| compound | symmetry | case | functional | remark | result |
|---|---|---|---|---|---|
| P42/nmc tetragonal Hf0.5Zr0.5O2 containing 25% germanium on the metal sites | - | cell and ions relaxed to zero stress, single Hf12Zr12Ge8O64 SQS cell | r²SCAN | not checked against measurements; the tetragonal cell is distorted, and is tetragonal only on average; the cell is held, and may deform if free | ⟨ε_∞⟩ 4.67 |
| P42/nmc tetragonal Hf0.5Zr0.5O2 containing 6.25% carbon on the metal sites | - | cell and ions relaxed to zero stress, single Hf15Zr15C2O64 SQS cell | PBEsol | the same calculation in r2SCAN+rVV10 missed its lab check; the tetragonal cell is distorted, and is tetragonal only on average | average clamped static dielectric constant 29.0; smallest principal static relative permittivity, strain-clamped 23.3; intermediate principal clamped static permittivity ε^S 29.9; maximum principal static dielectric constant, strain-clamped 33.8 |
| pair of neutral Y and Lu atoms in vacuum | - | lowest-energy state found, separate α and β spatial orbitals | scalar-relativistic Hartree-Fock | unlike r2SCAN's | number of excess majority-spin electrons at a distance of 1 Å 2; number of excess majority-spin electrons at a distance of 1.2 Å 4; number of excess majority-spin electrons at a distance of 2 Å 4; number of excess majority-spin electrons at a distance of 2.6 Å 2 |
| an isolated pair of neutral Sb and Tl atoms | - | lowest electronic state found, classical scattering by the repulsive part of the potential, by centre-of-mass energy | scalar-relativistic Hartree-Fock | not checked against measurements | momentum transfer cross-section σ_mt at a collision energy of 100 eV 5.96 Å²; momentum transfer cross-section σ_mt at a collision energy of 300 eV 3.95 Å²; momentum transfer cross-section σ_mt at a collision energy of 1000 eV 2.31 Å²; momentum transfer cross-section σ_mt at a collision energy of 3000 eV 1.29 Å² |
| the reaction SiCl4* → SiCl3* + Cl* on Si-terminated NiSi2(111) | - | - | optB88-vdW//rev-vdW-DF2 | the same calculation in rev-vdW-DF2 missed its lab check | E_TS − E_IS, with the adsorbed reactant as initial state 0.62 eV; E_TS relative to the gas-phase reactant 0.10 eV |
| baddeleyite (ZrO2) | - | aluminum dopant on a zirconium site, net magnetization 2 μB (q = +1), 1 μB (q = 0) | HSE06 | the same atoms are lower as another defect | ΔQ in the one-dimensional configuration coordinate diagram (+1/0) 2.33 amu^½ Å; max. atomic displacement, +1/0 0.13 angstrom |
| an O vacancy with added N near the interface of amorphous SiO2 on amorphous InGaZnO4 (model 2) | - | 1.2 Å into the amorphous InGaZnO4 from interface 1 | HSE06 | one site in one model; this method missed its lab check | isotropic 14N hyperfine parameter at the most spin-polarized atom in charge state +3 16.5 MHz |
| the reaction BH3* → BH2* + H* on Mo(110) precovered with 10.7 F per nm² | - | 1.12 nm² cell | harmonic transition-state theory on r²SCAN+rVV10//rev-vdW-DF2 | the same calculation in rev-vdW-DF2 missed its lab check on clean surfaces' barriers; the layer rearranges into a higher form than its reference, and a lower one may exist; the layer has a lower arrangement that the search missed | decadic logarithm of the forward rate coefficient in s⁻¹ at 200 °C 12.4; decadic logarithm of the forward rate coefficient in s⁻¹ at 300 °C 12.6; decadic logarithm of the forward rate coefficient in s⁻¹ at 400 °C 12.7; 300 °C reverse rate constant per site at unit coverages, log10(k/s⁻¹) 8.9 |
| amorphous In-Ga-Zn-O (In:Ga:Zn = 1:3:2) | - | In atom (neighbours O at 2.05, 2.05, 2.11, 2.24 and 2.35 Å; nearest metal Zn at 3.17 Å), pristine, quenched model 4 | LAK ΔSCF on r²SCAN geometries | not checked against measurements; a learned potential made the glass | In 3d core-level shift (CLS) from the mean In binding energy in the pristine film 0.09 eV |
| low-density amorphous InGaZnO4 (5.53 g/cm³) | - | O atom (bonded to 1 Ga and 3 Zn; 3.43 Å from the defect) at an O vacancy holding two H (charge +2; as one H on metal and a hydroxyl; the missing O was bonded to 1 In, 1 Ga and 1 Zn; nearest metals Zn at 1.9 Å, In at 2.1 Å, Ga at 2.7 Å, Zn at 3.4 Å and Zn at 3.4 Å) | r²SCAN | such values missed their lab check; a learned potential made the glass | ¹⁷O quadrupole coupling constant (C_Q) 2.05 MHz; electric-field-gradient (EFG) asymmetry η 0.43 |
| Si(100)-(2×1) slab fully F-capped at the dimers, one F per dimer atom | - | etch step (*Si)SiF3 + F(g) → *Si• + SiF4(g) (F• breaking the last Si-Si back bond; once the site has reacted with 2 F2; Ge in place of one of the site's Si neighbours), surface area of 1.18 nm² per cell | r²SCAN+rVV10 | not checked against measurements | ΔE (separated reactants → separated products) -4.18 eV |
| Ru (0001), bare | - | tetrakis(dimethylamido)hafnium adsorbed on a full inhibitor layer of 1-hexyne (bound by BuCCH → C6H9* + ½ H2; 6.3 per nm²), A = 1.57 nm² per cell | transition-state theory on r²SCAN+rVV10 | not checked against measurements; with estimated vibrations | 150 °C rate constant for desorption as the intact molecule, as log10(k/s⁻¹) 12.8 |
| amorphous In-Ga-Zn-O (In:Ga:Zn = 4:1:1) | - | O atom (bonded to 3 In at 2.00 to 2.11 Å), pristine, quenched model 2 | r²SCAN | such values missed their lab check; a learned potential made the glass | ¹⁷O quadrupole coupling constant (C_Q) 5.19 MHz; electric-field-gradient (EFG) asymmetry η 0.30 |
| cyclo[CCHCHCHCH](ads) → cyclo[CCCHCHCH](ads) + H(ads) over Si-terminated TaSi2 (10-12) | - | - | harmonic transition-state theory on optB88-vdW//rev-vdW-DF2 | the same calculation in rev-vdW-DF2 missed its lab check on barriers; the surface itself rearranges | 300 °C reverse rate constant per site at unit coverages, log10(k/s⁻¹) 4.0 |
| Ga0.75Sc0.25N with 4.17% cation-site In doping in the layered-hexagonal (h-BN-type) phase, layers held planar | - | cell and ions relaxed to zero stress, single Ga34Sc12In2N48 SQS cell | HSE06 on r²SCAN+rVV10 geometries | not checked against measurements | valence band top measured from that of the wurtzite phase, using anion alignment 0.76 eV; conduction-band offset relative to the wurtzite phase, aligned at the anions -0.01 eV |
| β-Si3N4 | P63/m | vacancy of Si, net spin 1 μB at charge -3 and 0 μB at charge -4 | r²SCAN | an unsure charge correction; such energies were too low in their lab check | photon energy of vertical emission on electron capture at charge -3, if radiative 1.38 eV; vertical photoionization energy for electron emission from charge state -4 2.84 eV; classical (Franck-Condon) emission energy for radiative hole capture at charge -4 2.15 eV; vertical photoionization energy for hole emission from charge state -3 3.60 eV |
| pair of neutral V and Bi atoms in vacuum | - | zero of energy at infinitely separated atoms, lowest electronic state obtained | scalar-relativistic CCSD(T) | not checked against measurements; lacks spin-orbit coupling, which matters here | interatomic potential energy U(r) at r = 1.8 Å 6.686 eV; interatomic potential energy U(r) at r = 2 Å 1.515 eV; interatomic potential energy U(r) at r = 2.2 Å -0.654 eV |
| tetragonal PbZr0.5Ti0.5O3(001) film (space group P4mm) between two short-circuited MoO2-terminated SrMoO3(001) electrodes | - | 17 cation planes thick, ending in PbO, ordered alloy, cubic perovskite SrMoO3 strained to fit the film, abrupt single-domain model | r²SCAN+rVV10 | this method missed its lab check; sensitive to spin; carriers spilled into the film in r2SCAN+rVV10, so barriers and fields reflect a pinned band edge, not the interface; includes any change in the interface's bonding | n-type SBH difference between polarization states (away from minus toward the electrode) 1.24 eV; Δφ_Bn on switching P from pointing toward the electrode to pointing away from it, scaled to the thick-film limit 1.41 eV; effective screening length λ 0.074 angstrom |
| the gas-phase dissociative electron attachment e⁻ + CHFClI → CHFCl⁻ + I | - | - | r²SCAN-D4//ωB97X-D3(BJ) | not checked against measurements | thermochemical reaction threshold ΔE(0 K) 1.00 eV |
| gaseous MnOCl2 | - | name: dichlorooxomanganese | ωB97M-V without VV10//ωB97X-D3(BJ) | - | electric dipole moment 0.07 D |
| Hf9Ni11 | I4/m | r2SCAN structure | r²SCAN with spin–orbit coupling | - | average carrier speed at the Fermi level 2.52 ×10⁵ m/s |
| gaseous MoFCl | - | name: chlorofluoromolybdenum | r²SCAN-D4//ωB97X-D3(BJ) | not checked against measurements | IE_ad 8.64 eV; vertical EA 1.19 eV; electron affinity E(optimized neutral) − E(optimized anion) 1.87 eV; anion vertical detachment energy 2.40 eV |
| amorphous TiO2 with one added Na atom | - | charge q = +1, E_F − E_VBM = E_g/2, mean of the per-cell minimum-energy sites | r²SCAN+rVV10 on r²SCAN geometries | not checked against measurements; a learned potential made the glass | incorporation energy with respect to bulk Na -3.50 eV; solution energy with a gas-phase Na atom as reference -4.64 eV |
| amorphous Ga-Zn oxide (Ga:Zn = 2:1) | - | O atom (bonded to 3 Ga; 2.68 Å from the defect) at an O vacancy holding one H (charge +1; as H on metal; the missing O was bonded to 3 Ga; nearest metals Ga at 1.8 Å, Ga at 2.0 Å, Ga at 2.3 Å, Zn at 3.2 Å and Ga at 3.3 Å) | r²SCAN | such values missed their lab check; a learned potential made the glass | ¹⁷O quadrupole coupling constant (C_Q) 5.95 MHz; electric-field-gradient (EFG) asymmetry η 0.34 |
| gas-phase reaction SiCl3(OiPr) → SiCl3(OH) + propene | - | - | transition-state theory on r²SCAN-D4//PBE0-D3(BJ) | not checked against measurements | log10 k∞ (s⁻¹) at 200 °C -8.6; log10 k∞ (s⁻¹) at 300 °C -4.7; log10 k∞ (s⁻¹) at 400 °C -1.9 |
| reaction acac* → CH3C(O)CC(CH3)O* + H* on Al-terminated RuAl(100) | - | acac: acetylacetonate | RPBE//rev-vdW-DF2 | not checked against measurements | ΔE of reaction with adsorbates at infinite separation -0.30 eV |
| short-circuited W(110)/Hf0.5Zr0.5O2(001)/W(110) capacitor with a polar Pca2_1 film | - | 8 cation planes thick, ordered alloy, bcc W strained to fit the film, abrupt single-domain model, polarization counted from cubic fluorite, with 1/2 O added and 1/2 H added for each outermost cation at its top interface, polarized away from the top interface, planes counted from the interface that the polarization points away from | r²SCAN+rVV10 | not checked against measurements | g(E_F) for cation layer 1 0.030 per eV per cation; g(E_F) for cation layer 2 0.0016 per eV per cation; g(E_F) for cation layer 3 0.00012 per eV per cation; g(E_F) for cation layer 4 1e-05 per eV per cation; g(E_F) for cation layer 5 5e-05 per eV per cation; g(E_F) for cation layer 6 0.00063 per eV per cation |
| aqueous cleavage of the Si-O bond of Si(OH)3-OCH3 (a cluster model of deposited SiO2) by OH⁻ | - | microsolvated by 3 extra waters, 1 mol/L etchant, associative route | LC-ωPBE-D3(BJ)/SMD//B3LYP-D4 | this method missed its lab check; the change with temperature is unreliable | log₁₀(k_TST/s⁻¹) per bond (80 °C, [etchant] = 1 M) 4.2 |
| TiCp2Me2 adsorbed on α-cristobalite SiO2(101) with 4.9 single silanols per nm² | - | molecular adsorption, coverage 0.61 nm⁻² | ωB97M-V//r²SCAN+rVV10 | the same calculation in r2SCAN+rVV10 missed its lab check | adsorption energy E_ads (negative = exothermic) -0.88 eV |
| gas-phase reaction RhF3 → RhF2 + F | - | - | PBE0-D3(BJ) | - | Rh-F bond length to the leaving ligand in the reactant 1.845 angstrom; sum of Wiberg-Mayer bond orders to the leaving ligand 0.76; relaxed bond stiffness (inverse compliance) of the bond being cleaved 379 N/m; sum of Bader atomic charges over the leaving ligand in the reactant -0.51 e; D_e (frozen fragment geometries) 259 kJ mol⁻¹ |
| single W adatom on Ta(110) with 0.25 ML Sn substituted into the top layer | - | - | transition-state theory on RPBE with r²SCAN+rVV10's prefactor | not checked against measurements; the added element's arrangement is assumed | per-path rate constant for hopping in the lowest-barrier direction at 25 °C 2.1e-12 s⁻¹; per-path rate constant for hopping in the lowest-barrier direction at 100 °C 1.7e-07 s⁻¹; per-path rate constant for hopping in the lowest-barrier direction at 250 °C 0.063 s⁻¹; per-path rate constant for hopping in the lowest-barrier direction at 400 °C 78 s⁻¹ |
| Pt (111), bare | - | reaction Ru(chd)(CO)3 → C9H7O3Ru* + H* (by C-H scission; Ru(chd)(CO)3 = tricarbonyl(1,3-cyclohexadiene)ruthenium), 1.07 nm² supercell, gas pressure 10 Pa | transition-state theory on rev-vdW-DF2//r²SCAN+rVV10 | this method missed its lab check on sticking probabilities; assumes that the H is carried off; its electronic state is in doubt; other bonds change too; the adsorbed molecule has a nearly broken bond; with estimated vibrations | log10(r_net / s⁻¹) per site at 150 °C, competing reactions neglected 4.2; log10(r_net / s⁻¹) per site at 250 °C, competing reactions neglected 4.2; log10(r_net / s⁻¹) per site at 350 °C, competing reactions neglected 4.1; log10(r_net / s⁻¹) per site at 450 °C, competing reactions neglected 4.1 |